With LC-ωPBE-D3(BJ)/SMD//B3LYP-D4, we obtain for the aqueous oxidation of the Ge-Ge bond of Ge(OGeH3)2(GeH3)-GeH3 (a cluster model of germanium under its native oxide) by H2O2 (3 further explicit waters, etchant at 1 mol/L, multistep oxidation) (remark: this method missed its lab check; ωB97M-V's barriers for Ge and SiGe are far above those from measured etch rates) a free energy of activation ΔG_act (25 °C, max. rise from reactants or any prior minimum) of 150.6 kJ mol⁻¹ and a log₁₀(k_TST/s⁻¹) per bond (25 °C, [etchant] = 1 M) of -13.6.

Calculations on rupture of the Ti–O linkage of Ti(OH)3-OTi(OH)3 (a molecular model of TiO2) in water on attack by HO2⁻ (whose O–O linkage stays intact) (3 additional explicit water molecules, 1 M etchant, pathway in which the metal first binds the incoming group) with LC-ωPBE-D3(BJ)/SMD//B3LYP-D4 (remark: this method missed its lab check; the metal has fewer neighbors than in many solids, so may react far more easily than its film; the metal may hold too few waters; ωB97M-V's barriers on metals are below measured ones; forms with a further bridge, which can be much lower, were left out) yield a free energy of activation ΔG_act (25 °C, max. rise from reactants or any prior minimum) of 35.4 kJ mol⁻¹ and a log₁₀(k_TST/s⁻¹) per bond (25 °C, [etchant] = 1 M) of 6.6.

With ωB97M-V/SMD//B3LYP-D4, we obtain for hydrolytic cleavage of the germanium–silicon bond of the SiGe model compound GeH(OH)2-SiH3 facilitated by aqueous NH3 (associative attack at 1 molar etchant, with 3 more water molecules included explicitly) (remark: this method missed its lab check; ωB97M-V's barriers for Ge and SiGe are far above those from measured etch rates) a free energy of activation ΔG_act (25 °C, max. rise from reactants or any prior minimum) of 119.6 kJ mol⁻¹, a log₁₀(k_TST/s⁻¹) per bond (25 °C, [etchant] = 1 M) of -8.2 and a log_10 of the per-bond second-order Eyring rate constant (M⁻¹ s⁻¹) at 25 °C in the dilute limit of -8.2.

With PBE0-D3(BJ)/SMD//B3LYP-D4, we obtain for the aqueous cleavage of the Si-C bond of SiF3-CH3 (a cluster model of a low-k organosilicate) by F⁻ (6 further explicit waters, etchant at 1 mol/L, associative path) (remark: this method missed its lab check) a free energy of activation ΔG_act (25 °C, max. rise from reactants or any prior minimum) of 120.6 kJ mol⁻¹ and a log₁₀(k_TST/s⁻¹) per bond (25 °C, [etchant] = 1 M) of -8.3.

With ωB97M-V/C-PCM//B3LYP-D4, we obtain for the aqueous Hf(OH)2F-OHf(OH)3 + H2O2 reaction (Hf–O cleaved, etchant O–O bond preserved, HfO2 cluster model) (3 addl. explicit H2O, 1 M etchant, alt. path (not lowest found), ligand association at the metal first) (remark: this method missed its lab check; the metal has fewer neighbors than in many solids, so may react far more easily than its film; the metal may hold too few waters; ωB97M-V's barriers on metals are below measured ones; forms with a further bridge, which can be much lower, were left out) a free energy of activation ΔG_act (25 °C, max. rise from reactants or any prior minimum) of 91.4 kJ mol⁻¹.

With ωB97M-V/SMD//B3LYP-D4, we obtain for Si–N acid hydrolysis with H3O⁺(aq) at SiF2-NH in cyclo-SiF2NH(SiH2NH) (Si3N4 cluster model) (3 additional explicit H₂O, etchant at 1 mol L⁻¹, alternative pathway (associative) rather than the lowest found) (remark: this method missed its lab check; the vibrations don't confirm a saddle; ωB97M-V's Si-N barriers are far below those from measured etch rates) a free energy of activation ΔG_act (25 °C, max. rise from reactants or any prior minimum) of 40.4 kJ mol⁻¹.

With ωB97M-V/C-PCM//B3LYP-D4, we obtain for the aqueous oxidation of the Ge-H bond of Ge(GeH3)3-H (a cluster model of germanium) by H2O2 with F⁻ (one-step oxidation mechanism, with 3 additional explicit waters, etchant as a preformed complex at 1 M) (remark: this method missed its lab check; B3LYP-D4 and ωB97M-V disagree, so the saddle may be misplaced; probably too high, as this functional overestimates saddles with a long O-O bond; ωB97M-V's barriers for Ge and SiGe are far above those from measured etch rates) a free energy of activation ΔG_act (25 °C, max. rise from reactants or any prior minimum) of 165.5 kJ mol⁻¹ and a base-10 logarithm of the per-bond Eyring rate in s⁻¹ at 25 °C and a pre-associated etchant concentration of 1 mol L⁻¹ of -16.2.

With ωB97M-V/SMD//B3LYP-D4, we obtain for aqueous-phase scission of the molybdenum–oxygen bond in MoO2(OH)-OMoO2OH (a molecular model for MoO3) by HF (4 additional explicit water molecules, 1 M etchant, pathway in which the metal first binds the incoming group) (remark: this method missed its lab check; the metal has fewer neighbors than in many solids, so may react far more easily than its film; the metal may hold too few waters; ωB97M-V's barriers on metals are below measured ones; forms with a further bridge, which can be much lower, were left out) a free energy of activation ΔG_act (25 °C, max. rise from reactants or any prior minimum) of 55.1 kJ mol⁻¹ and a log₁₀(k_TST/s⁻¹) per bond (25 °C, [etchant] = 1 M) of 3.1.

With ωB97M-V/C-PCM//B3LYP-D4, we obtain for the oxidation of the Si-Si bond in the SiGe cluster model Si(OH)3-Si(GeH3)3 by aqueous H2O2 (microsolvated by 3 additional H2O, c(etchant) = 1 mol/L, oxidation in multiple steps) (remark: this method missed its lab check) a free energy of activation ΔG_act (25 °C, max. rise from reactants or any prior minimum) of 106.7 kJ mol⁻¹ and a log₁₀(k_TST/s⁻¹) per bond (25 °C, [etchant] = 1 M) of -5.9.

With r²SCAN-D4/SMD//B3LYP-D4, we obtain for acid attack by aqueous H3O⁺ on the silicon nitride model cluster SiF3-NHSi(OH)3 with hydrolysis of its Si–N bond (3 additional explicit H₂O, etchant at 1 mol L⁻¹, alternative pathway (associative) rather than the lowest found) (remark: this method missed its lab check; ωB97M-V's Si-N barriers are far below those from measured etch rates) a free energy of activation ΔG_act (25 °C, max. rise from reactants or any prior minimum) of 49.9 kJ mol⁻¹.

Calculations on aqueous-phase scission of the cadmium–selenium bond in Cd(OH)(H2O)2-SeH (a molecular model for CdSe) by HCl (3 more waters included explicitly, 1 mol dm⁻³ etchant with its components already associated, metal first takes up the new ligand) with r²SCAN-D4/SMD//B3LYP-D4 (remark: this method missed its lab check; the metal has fewer neighbors than in many solids, so may react far more easily than its film; the metal may hold too few waters; ωB97M-V's barriers on metals are below measured ones) yield a free energy of activation ΔG_act (25 °C, max. rise from reactants or any prior minimum) of 50.3 kJ mol⁻¹ and a base-10 logarithm of the per-bond Eyring rate in s⁻¹ at 25 °C and a pre-associated etchant concentration of 1 mol L⁻¹ of 4.0.

With PBE0-D3(BJ)/SMD//B3LYP-D4, we obtain for the oxidation of the Ge–Si bond in Ge(SiH3)3-SiH3 (a cluster model of SiGe) by aqueous H2O2 in the presence of NH3 (multi-step oxidation pathway, 3 extra explicit waters, 1 mol L⁻¹ pre-associated etchant) (remark: this method missed its lab check; ωB97M-V's barriers for Ge and SiGe are far above those from measured etch rates) a free energy of activation ΔG_act (25 °C, max. rise from reactants or any prior minimum) of 67.1 kJ mol⁻¹ and a base-10 logarithm of the per-bond Eyring rate in s⁻¹ at 25 °C and a pre-associated etchant concentration of 1 mol L⁻¹ of 1.0.

With PBE0-D3(BJ)/SMD//B3LYP-D4, we obtain for Ta-O bond breaking by HF2⁻(aq) in Ta2O5 modeled as a TaO(OH)2-OTaO(OH)2 cluster (1 additional explicit water molecule(s), 1 M etchant, pathway starting with coordination of the new group to the metal) (remark: this method missed its lab check; the metal has fewer neighbors than in many solids, so may react far more easily than its film; the metal may hold too few waters; with so few waters the barrier may be far off; ωB97M-V's barriers on metals are below measured ones; forms with a further bridge, which can be much lower, were left out) a free energy of activation ΔG_act (25 °C, max. rise from reactants or any prior minimum) of 53.0 kJ mol⁻¹ and a log₁₀(k_TST/s⁻¹) per bond (25 °C, [etchant] = 1 M) of 3.5.

With PBE0-D3(BJ)/SMD//B3LYP-D4, we obtain for the aqueous oxidation of the Si-H bond of Si(SiH3)3-H (a cluster model of silicon) by HO2⁻ (6 further explicit waters, etchant at 1 mol/L, one-step oxidation) (remark: this method missed its lab check) a free energy of activation ΔG_act (25 °C, max. rise from reactants or any prior minimum) of 88.8 kJ mol⁻¹ and a log₁₀(k_TST/s⁻¹) per bond (25 °C, [etchant] = 1 M) of -2.8.

With r²SCAN-D4/SMD//B3LYP-D4, we obtain for the aqueous cleavage of the Si-O bond of Si-OH at a corner of the cube Si8O12, whose other corners bear H (a cluster model of SiO2) by HF2⁻ (associative attack at 1 molar etchant, with 3 more water molecules included explicitly) (remark: this method missed its lab check) a free energy of activation ΔG_act (25 °C, max. rise from reactants or any prior minimum) of 51.9 kJ mol⁻¹ and a log₁₀(k_TST/s⁻¹) per bond (25 °C, [etchant] = 1 M) of 3.7.

Calculations on the breaking of the silicon–silicon bond in SiH2F-SiH3 (a molecular model of silicon) by the F⁻ anion with the NH4⁺ cation in water (3 more waters included explicitly, 1 mol dm⁻³ etchant with its components already associated, proceeds associatively) with PBE0-D3(BJ)/SMD//B3LYP-D4 (remark: this method missed its lab check) yield a free energy of activation ΔG_act (25 °C, max. rise from reactants or any prior minimum) of 68.4 kJ mol⁻¹ and a base-10 logarithm of the per-bond Eyring rate in s⁻¹ at 25 °C and a pre-associated etchant concentration of 1 mol L⁻¹ of 0.8.

With LC-ωPBE-D3(BJ)/SMD//B3LYP-D4, we obtain for aqueous-phase scission of the zirconium–oxygen bond in ZrF3-OZr(OH)3 (a molecular model for ZrO2) by H3PO4 (3 addl. explicit H2O, 1 M etchant, alt. path (not lowest found), ligand association at the metal first) (remark: this method missed its lab check; the metal has fewer neighbors than in many solids, so may react far more easily than its film; the metal may hold too few waters; ωB97M-V's barriers on metals are below measured ones; forms with a further bridge, which can be much lower, were left out) a free energy of activation ΔG_act (25 °C, max. rise from reactants or any prior minimum) of 45.0 kJ mol⁻¹.

Calculations on the aqueous oxidation of the Si-Si bond of SiH(OH)2-SiH3 (a cluster model of silicon) by H2O2 with HCl (3 further explicit waters, etchant at 1 mol/L, its parts already together, multistep oxidation) with ωB97M-V/C-PCM//B3LYP-D4 (remark: this method missed its lab check) yield a free energy of activation ΔG_act (25 °C, max. rise from reactants or any prior minimum) of 89.2 kJ mol⁻¹ and a base-10 logarithm of the per-bond Eyring rate in s⁻¹ at 25 °C and a pre-associated etchant concentration of 1 mol L⁻¹ of -2.8.

With ωB97M-V/C-PCM//B3LYP-D4, we obtain for the breaking of the silicon–silicon bond in SiH(SiH3)(OH)-SiH3 (a molecular model of silicon) by the F⁻ anion with the NH4⁺ cation in water (1 M pre-complexed etchant, +3 explicit H2O, associative route, alternative to the lowest route found) (remark: this method missed its lab check) a free energy of activation ΔG_act (25 °C, max. rise from reactants or any prior minimum) of 62.7 kJ mol⁻¹.

Calculations on the splitting of the silicon model compound Si(OH)3-SiH(SiH3)2 at the Si-Si bond by the OH⁻ anion in water (associative attack at 1 molar etchant, with 3 more water molecules included explicitly) with r²SCAN-D4/SMD//B3LYP-D4 (remark: this method missed its lab check) yield a free energy of activation ΔG_act (25 °C, max. rise from reactants or any prior minimum) of 55.2 kJ mol⁻¹ and a log₁₀(k_TST/s⁻¹) per bond (25 °C, [etchant] = 1 M) of 3.1.

Calculations on the aqueous cleavage of the Sn-O bond of Sn(OH)3-OIn(OH)2(H2O) (a cluster model of an oxide of In, Ga, Zn or Sn, such as IGZO or ITO) by acid hydrolysis with H3O⁺ (3 further explicit waters, etchant at 1 mol/L, hydrolysis) with r²SCAN-D4/SMD//B3LYP-D4 (remark: this method missed its lab check; the metal has fewer neighbors than in many solids, so may react far more easily than its film; the metal may hold too few waters; ωB97M-V's barriers on metals are below measured ones; forms with a further bridge, which can be much lower, were left out) yield a free energy of activation ΔG_act (25 °C, max. rise from reactants or any prior minimum) of 50.2 kJ mol⁻¹ and a log₁₀(k_TST/s⁻¹) per bond (25 °C, [etchant] = 1 M) of 4.0.

With PBE0-D3(BJ)/SMD//B3LYP-D4, we obtain for reaction of Zn(OH)(H2O)2-OZn(OH)(H2O)2 with H2C2O4 in water breaking the Zn-O bond (cluster model of an In, Ga, Zn or Sn oxide such as IGZO or ITO) (3 additional explicit water molecules, 1 M etchant, pathway in which the metal first binds the incoming group) (remark: this method missed its lab check; the metal has fewer neighbors than in many solids, so may react far more easily than its film; the metal may hold too few waters; ωB97M-V's barriers on metals are below measured ones; forms with a further bridge, which can be much lower, were left out) a free energy of activation ΔG_act (25 °C, max. rise from reactants or any prior minimum) of 23.9 kJ mol⁻¹ and a log₁₀(k_TST/s⁻¹) per bond (25 °C, [etchant] = 1 M) of 8.6.

Calculations on Zr–O bond cleavage in the zirconium silicate cluster model Zr(OSiH3)2(OH)–OSiH3 by aqueous H2O2 with the reagent's O–O bond left intact (3 additional explicit water molecules, 1 M etchant, pathway in which the metal first binds the incoming group) with LC-ωPBE-D3(BJ)/SMD//B3LYP-D4 (remark: this method missed its lab check; the metal has fewer neighbors than in many solids, so may react far more easily than its film; the metal may hold too few waters; ωB97M-V's barriers on metals are below measured ones; forms with a further bridge, which can be much lower, were left out) yield a free energy of activation ΔG_act (25 °C, max. rise from reactants or any prior minimum) of 36.3 kJ mol⁻¹ and a log₁₀(k_TST/s⁻¹) per bond (25 °C, [etchant] = 1 M) of 6.4.

Calculations on the aqueous cleavage of the Si-O bond of Si(C(CH3)3)(OH)2-OSiH3 (a cluster model of a low-k film or a silane's monolayer) by acid hydrolysis with H3O⁺ (associative attack at 1 molar etchant, with 3 more water molecules included explicitly) with LC-ωPBE-D3(BJ)/SMD//B3LYP-D4 (remark: this method missed its lab check; probably too high, as the hydronium must stay beside the bond) yield a free energy of activation ΔG_act (25 °C, max. rise from reactants or any prior minimum) of 105.9 kJ mol⁻¹ and a log₁₀(k_TST/s⁻¹) per bond (25 °C, [etchant] = 1 M) of -5.8.

With ωB97M-V/SMD//B3LYP-D4, we obtain for the aqueous cleavage of the Ti-N bond of Ti(OH)3-NHTi(OH)3 (a cluster model of the oxidised surface of a nitride of Ti) by acetic acid (3 further explicit waters, etchant at 1 mol/L, a path on which the metal first binds the new group) (remark: this method missed its lab check; the metal has fewer neighbors than in many solids, so may react far more easily than its film; the metal may hold too few waters; ωB97M-V's barriers on metals are below measured ones; forms with a further bridge, which can be much lower, were left out) a free energy of activation ΔG_act (25 °C, max. rise from reactants or any prior minimum) of 25.6 kJ mol⁻¹ and a log₁₀(k_TST/s⁻¹) per bond (25 °C, [etchant] = 1 M) of 8.3.

With PBE0-D3(BJ)/SMD//B3LYP-D4, we obtain for water attack on cluster-modeled Ta2O5 (TaO(OH)2-OTaO(OH)2) with Ta-O bond rupture in aqueous solution (model with 6 extra explicit waters, bond hydrolysis in pure water) (remark: this method missed its lab check; the metal has fewer neighbors than in many solids, so may react far more easily than its film; the metal may hold too few waters; ωB97M-V's barriers on metals are below measured ones; forms with a further bridge, which can be much lower, were left out) a free energy of activation ΔG_act (25 °C, max. rise from reactants or any prior minimum) of 62.6 kJ mol⁻¹ and a base-10 logarithm of the per-bond Eyring rate (s⁻¹) in neat water at 25 °C of 1.8.

With r²SCAN-D4/SMD//B3LYP-D4, we obtain for the aqueous cleavage of the Si-O bond of Si-OH at a corner of the cage Si4O6, whose other corners bear H (a cluster model of SiO2) by water (associative reaction in pure water with 3 more waters included explicitly) (remark: this method missed its lab check) a free energy of activation ΔG_act (25 °C, max. rise from reactants or any prior minimum) of 36.3 kJ mol⁻¹ and a base-10 logarithm of the per-bond Eyring rate (s⁻¹) in neat water at 25 °C of 6.4.

Calculations on Ge-Si oxidation in Ge(SiH3)2(OH)-SiH3 (cluster model for SiGe) by peroxyethanoic acid with added HF, aqueous (one-step oxidation mechanism, with 3 additional explicit waters, etchant as a preformed complex at 1 M) with ωB97M-V/SMD//B3LYP-D4 (remark: this method missed its lab check; ωB97M-V's barriers for Ge and SiGe are far above those from measured etch rates) yield an overall free-energy barrier ΔG‡ (25 °C, largest climb from the reactants or any earlier minimum, even an off-pathway one) of 76.3 kJ mol⁻¹ and a base-10 logarithm of the per-bond Eyring rate in s⁻¹ at 25 °C and a pre-associated etchant concentration of 1 mol L⁻¹ of -0.6.

With ωB97M-V/C-PCM//B3LYP-D4, we obtain for Ge(OGeH3)(OH)2–OGeH3 + H3O⁺(aq) (Ge–O acid hydrolysis, GeO2 cluster model) (associative attack at 1 molar etchant, with 3 more water molecules included explicitly) (remark: this method missed its lab check; probably too high, as the hydronium must stay beside the bond) a free energy of activation ΔG_act (25 °C, max. rise from reactants or any prior minimum) of 52.5 kJ mol⁻¹ and a log₁₀(k_TST/s⁻¹) per bond (25 °C, [etchant] = 1 M) of 3.6.

Calculations on the aqueous cleavage of the Al-As bond of AlCl2(H2O)-AsH2 (a cluster model of AlAs) by H3PO4 (3 further explicit waters, etchant at 1 mol/L, a path on which the metal first binds the new group) with PBE0-D3(BJ)/SMD//B3LYP-D4 (remark: this method missed its lab check; the metal has fewer neighbors than in many solids, so may react far more easily than its film; the metal may hold too few waters; ωB97M-V's barriers on metals are below measured ones) yield a free energy of activation ΔG_act (25 °C, max. rise from reactants or any prior minimum) of 49.7 kJ mol⁻¹ and a log₁₀(k_TST/s⁻¹) per bond (25 °C, [etchant] = 1 M) of 4.1.

With PBE0-D3(BJ)/SMD//B3LYP-D4, we obtain for the aqueous cleavage of the Ge-O bond of Ge(GeH3)(OH)2-OGeH3 (a cluster model of germanium's native oxide) by HF with H3O⁺ (3 more waters included explicitly, 1 mol dm⁻³ etchant with its components already associated, proceeds associatively) (remark: this method missed its lab check) a free energy of activation ΔG_act (25 °C, max. rise from reactants or any prior minimum) of 28.0 kJ mol⁻¹ and a base-10 logarithm of the per-bond Eyring rate in s⁻¹ at 25 °C and a pre-associated etchant concentration of 1 mol L⁻¹ of 7.9.

With PBE0-D3(BJ)/SMD//B3LYP-D4, we obtain for the aqueous cleavage of the Ge-Ge bond of Ge(OH)-Ge at a corner of a ten-atom cage cut from germanium and capped with H, as on a (111) face (a cluster model of germanium) by water (3 further explicit waters, in pure water, an alternative to the lowest path found, direct path with no adduct) (remark: this method missed its lab check; rough, as a constrained structure stands in for a saddle; ωB97M-V's barriers for Ge and SiGe are far above those from measured etch rates) a free energy of activation ΔG_act (25 °C, max. rise from reactants or any prior minimum) of 142.3 kJ mol⁻¹.